Calculated properties

Formula, Space group, Theory, Result
C₅H₇N₃O₄, P1̄, r2SCAN+rVV10 shifted to the HSE06 gap, refractive index at 589 nm (at 42° from b) 1.44; refractive index at 589 nm (at 36° from a) 1.83; refractive index at 589 nm (at 22° from c) 1.85
SrScF₅, Immm, r2SCAN shifted to the HSE06 gap, refractive index at 589 nm (along a) 1.41; refractive index at 589 nm (along b) 1.40; refractive index at 589 nm (along c) 1.43
TlAgCuBr3, P21/m, r2SCAN+rVV10 shifted to the HSE06 gap, refractive index at 589 nm (at 31° from c) 2.22; refractive index at 589 nm (along b) 2.26; refractive index at 589 nm (at 17° from a) 2.27
BaNpTcO₆, P312, r2SCAN shifted to the HSE06 gap, refractive index at 589 nm (across c) 2.57; refractive index at 589 nm (along c) 2.04